First-principles data

Q: What does HSE06 on r2SCAN geometries give for an O atom (neighbours Ga at 1.81 Å (which has 4 O), Zn at 1.97 Å (5 O), In at 2.10 Å (5 O); 3.6 Å from the defect) at interstitial H (charge -1; as H on metal; nearest metals Ga at 1.6 Å, Zn at 1.7 Å, In at 2.9 Å, Zn at 3.0 Å and Zn at 3.5 Å) in InGaZnO4 in the amorphous state (remark: such values missed their lab check; a learned potential made the glass; usually not the lowest form at this charge; includes a lasting rearrangement of the glass)?
A: The electric quadrupole coupling constant C_Q of the O-17 nucleus is -3.70 MHz and the asymmetry parameter of the nuclear quadrupole interaction is 0.87.